{"formula": "V2Zn2BaO8 (10-10) surface", "sg": "P-3, trigonal", "case": "outermost layer half a plane of Ba, subsurface O", "xc": "r2SCAN", "outer atoms move out from slab middle (Ba) [Å]": -0.35}
{"formula": "V3NbO10 (102) surface", "sg": "P-4m2, tetragonal", "case": "outermost layer O (out of VO), subsurface O (out of NbO3), half a plane of O, VO2 (out of VO3), V and VO, from the bulk band edges", "xc": "HSE06", "ionization energy [eV]": 8.70}
{"formula": "La2MoO6", "sg": "I41/acd", "case": "neutral Mo vacancy, Mo-rich", "xc": "r2SCAN", "unrelaxed formation energy [eV]": 17.41, "change of net moment [μB]": 2}
{"formula": "Al8Cu4Np (101) surface", "sg": "I4/mmm, tetragonal", "case": "outermost layer Al, subsurface Cu2Al2", "xc": "r2SCAN", "work function [eV]": 4.35}
{"formula": "Sr6PN", "sg": "C2/m, monoclinic", "xc": "r2SCAN+rVV10", "layer spacing in the crystal [Å]": 6.48, "shortest contact between layers [Å]": 4.46}
{"formula": "zinc-blende ZnS", "case": "copper hopping between interstitial positions, singly positive", "xc": "HSE06", "remark": "this method missed its lab check", "migration barrier (in all three dimensions) [eV]": 0.48}
{"formula": "Ga2MgSiAs4", "sg": "I-42m, tetragonal", "case": "substitutional thulium impurity at the magnesium site (TmMg)", "xc": "r2SCAN with HSE06 band edges", "remark": "4f levels left out", "transition level above valence band (+1/0) [eV]": 1.54, "transition level below conduction band (+1/0) [eV]": 0.01}
{"formula": "ZnFe2(AsO4)2(OH)2", "sg": "P21/c", "case": "(010) surface, ending in O over FeAsO3H, from the bulk band edges", "xc": "HSE06", "ionization energy [eV]": 9.26}
{"formula": "PSeS3", "sg": "P2_1/c, monoclinic", "xc": "r2SCAN+rVV10", "layer thickness between outermost nuclei [Å]": 4.12, "layer spacing in the crystal [Å]": 5.72, "shortest contact between layers [Å]": 3.49}
{"formula": "Zn4CdTe4Se", "sg": "Imm2, orthorhombic", "case": "cadmium vacancy (VCd)", "xc": "r2SCAN+rVV10 with HSE06 band edges", "remark": "further charges may be stable", "transition level above valence band (-1/-2) [eV]": 0.66, "transition level below conduction band (-1/-2) [eV]": 1.37}
{"formula": "YPO4·2H2O", "sg": "C2/c, monoclinic", "xc": "r2SCAN+rVV10", "layer thickness between outermost nuclei [Å]": 6.58, "layer spacing in the crystal [Å]": 7.44, "shortest contact between layers [Å]": 1.71}
{"formula": "MAX-phase GaTi2N", "case": "neutral nitrogen vacancy (VN), under nitrogen-rich conditions", "xc": "r2SCAN", "defect formation energy [eV]": 5.06}
{"formula": "ReCaBa2O6 (211) surface", "sg": "P-1, triclinic", "case": "outermost layer O, subsurface O and Ba2CaReO2", "xc": "r2SCAN", "surface energy [J/m2]": 1.02}
{"formula": "ordered Cd0.25Zn0.75Te", "sg": "P-43m, cubic", "case": "cadmium vacancy (VCd), in the growth regime where the defect forms most readily", "xc": "r2SCAN+rVV10 with HSE06 band edges", "formation energy with Fermi level in mid gap [eV]": 0.53}
{"formula": "NiLaSi2", "sg": "Cmcm, orthorhombic", "case": "neutral silicon vacancy (VSi), Si-rich chemical potential, lattice site 4c, frac. coords. [0, 0.46, 0.25]", "xc": "r2SCAN", "defect formation energy [eV]": 1.73}
{"formula": "vanadium diphosphide (20-1) surface", "sg": "C2/m, monoclinic", "case": "outermost layer P, subsurface P and V", "xc": "r2SCAN", "surface energy [J/m2]": 1.46}